Co8Ti (space group I4/mmm, tetragonal), neutral Ti_Co center (next to 10 Co and 2 Ti), 27-atom cell / r²SCAN (remark: doubtful) / average DOS within approximately ±0.4 eV of the Fermi level 0.816 states/eV per atom / DOS spin polarization near EF -57.70 % / total spin moment per cell 33.09 μB / maximum local spin moment 1.811 μB
AgIr2LiO6 (space group R3, rhombohedral), neutral v_Ir center (site 1 of 2), 40-atom cell / LDA / average DOS within approximately ±0.4 eV of the Fermi level 0.604 states/eV per atom
AgBa2Pt3Sn4 (space group P-4m2, tetragonal), neutral Sn_Pt center (5-fold site), 30-atom cell / r²SCAN / average DOS within approximately ±0.4 eV of the Fermi level 0.467 states/eV per atom
IrPt5Pd4Si5 (space group C2), close pair / r²SCAN+SOC / average DOS within approximately ±0.4 eV of the Fermi level 0.312 states/eV per atom